Calculated properties

Crystal, Symmetry, Theory, Mean atomic volume [Å^3/atom]
Cd2Zn2S3Se, P3m1, GGA-PBEsol, 23